First-principles data

According to GGA-PBEsol, GaN with 8.33% cation-site Sc doping in the layered-hexagonal (h-BN-type) phase, layers held planar (ε_xx = ε_yy = -1% referred to the wurtzite phase's (0001) plane, one SQS realization, Ga44Sc4N48) (remark: not checked against measurements) has an a-axis lattice parameter of 3.178 Å and a unit-cell parameter c of 5.160 Å.

According to HSE, Pca2₁ ZrO2 with In on 6.25% and Ta on 6.25% of the cation sites (cell and ions relaxed to zero stress, single Zr28In2Ta2O64 SQS cell) (remark: not checked against measurements) has an a-axis lattice parameter of 5.271 Å, a unit-cell parameter b of 5.049 Å and a unit-cell parameter c of 5.081 Å.